Computed values

tetragonal TaRu3AlZn (I4/mmm, No. 139) by r²SCAN (remark: doubtful) => alloy formation enthalpy from the P4/mmm parent compounds TaRu3Al2 and TaRu3Zn2 11.91 meV atom⁻¹